Computed values

Compound	Case	Theory	Remark	Result
isolated slab with 5 metal-atom layers built from bulk non-polar Pbcn Hf0.5Zr0.5O2 in the (111) orientation	2 H2O adsorbed on each side of the slab per 48 Å² cell, Hf and Zr on alternating planes, indexed to a 4.9 × 5.7 × 5.2 Å bulk cell	one-shot HSE06 on r2SCAN+rVV10 orbitals and geometries	this method missed its lab check; sensitive to the arrangement of H; the k-mesh can miss a band edge	ionization energy from the bulk VBM at the surface with the higher vacuum level 8.56 eV; E_vac − E_VBM(bulk) on the side with the lower vacuum level 8.39 eV
a free-standing (111) film of 5 cation layers cut from non-polar orthorhombic (Pbcn) ZrO2	indexed on a 5.0 × 5.6 × 5.2 Å cell, with 2 × (O replaced by NH) on each face per 48 Å² cell	r2SCAN+rVV10	not checked against measurements; the Pbcn crystal isn't quite a minimum; it may have no barrier to the lower form; sensitive to the arrangement of H; only metastable; the k-mesh can miss a band edge	IP (average of both sides) 5.84 eV; χ (mean of both faces) 2.49 eV; theoretical energy band gap (counting any surface states) 3.4 eV
substrate-free HfO2 film 6 cation layers thick, cut parallel to the (001) plane of the tetragonal P42/nmc crystal	hkl in the 3.6 × 3.6 × 5.2 Å cell setting, 1 HCl/25 Å² adsorbed on each face	HSE06 on r2SCAN+rVV10 geometries	not checked against measurements; the film left that phase as it relaxed, and what it became depends on the search; sensitive to the arrangement of H; the k-mesh can miss a band edge	depth of the valence band maximum below the higher of the two surface vacuum levels 8.57 eV; ionization energy of the surface with the lower vacuum level 8.35 eV; electron affinity Eea of the termination with the higher vacuum energy 3.45 eV; electron affinity relative to the lower of the film's two vacuum levels 3.23 eV; theoretical energy band gap (counting any surface states) 5.1 eV